Q: What does BEEF-vdW give for CaYSi₂ (No. 38)?
A: The formation energy per atom is -0.6 eV/atom.

Task: estimate the HSE06 result for ordered Ga₀.₂₅Sc₀.₂₅In₀.₅N (No. 8).
Answer: average volume per atom 11 Å³/atom